Task: estimate the r2SCAN+rVV10 result for Ag3Bi3InSe8 [R-3m].
Answer: average interband ε₂ between 800 and 2500 nm 4.0

Q: What does r2SCAN+U+rVV10 shifted to the HSE06 gap give for Br8MnPb3 [C222, no. 21]?
A: The na(589 nm) is 2.32, the index of refraction for b-polarized light (589 nm) is 2.21 and the refractive index nc at 589 nm is 2.39.

Task: estimate the r²SCAN result for Ge4Ir3Sr2Zn [P-4m2, no. 115].
Answer: Zn quadrupolar coupling magnitude 4.59 MHz and highest pure quadrupole resonance frequency of zinc 1.38 MHz

Q: What does r²SCAN give for B2MoTa [Amm2, no. 38]?
A: The bulk modulus B0 is 312 GPa.